With r2SCAN+U+rVV10, we obtain for Cs3NaV2Br9 (C2/m) a shortest V–Br bond length of 2.53 Å, a shortest Na–Br bond length of 2.83 Å and a shortest Cs–Br bond length of 3.75 Å. Calculations on C16H28MnN10O10 (P-1) with r2SCAN+rVV10 yield a N 2p PDOS per atom integrated over occupied states of 2.9, a normalized first moment of the occupied N 2p projected density of states about the VBM of -5.72 eV, a H 1s PDOS per atom integrated over occupied states of 0.5 and a normalized first moment of the occupied H 1s projected density of states about the VBM of -8.07 eV.